Computed values

1. Ca3CrN3 (calcium chromium nitride) (space group Cmcm), (001) face, 12.5 Å thick: DFT-r2SCAN largest spin moment on one atom 0.774 μB
2. KLiRhF6 (potassium lithium rhodium fluoride) (space group P312), (11-20) face, 7.8 Å thick: DFT-PBEsol largest spin moment on one atom 0.625 μB
3. ErNi2Ge2 (erbium nickel germanide) (space group I4/mmm), (100) face, 4.0 Å thick: DFT-PBEsol largest spin moment on one atom 2.458 μB
4. H2Cu3O2F4 (space group P21/c): BEEF-vdW (remark: not the ground state) largest spin moment on one atom 0.691 μB